Calculated properties

At the HSE06 + spin-orbit coupling level, orthorhombic Cu2 Ge1 S3 [Imm2] shows a undoped conductivity over relaxation time (a, 600 K) of 0.035 ×10¹⁸ per Ω m s, a undoped conductivity over relaxation time (a, 900 K) of 0.53 ×10¹⁸ per Ω m s, a undoped conductivity over relaxation time (b, 600 K) of 0.0061 ×10¹⁸ per Ω m s, a undoped conductivity over relaxation time (b, 900 K) of 0.078 ×10¹⁸ per Ω m s, a undoped conductivity over relaxation time (c, 600 K) of 0.010 ×10¹⁸ per Ω m s and a undoped conductivity over relaxation time (c, 900 K) of 0.14 ×10¹⁸ per Ω m s.
According to r2SCAN + spin-orbit coupling, orthorhombic Hg1 S3 Zn2 [Fdd2] has a undoped Seebeck coefficient (a, 900 K) of -477 μV/K, a undoped Seebeck coefficient (b, 900 K) of -590 μV/K and a undoped Seebeck coefficient (c, 900 K) of -497 μV/K.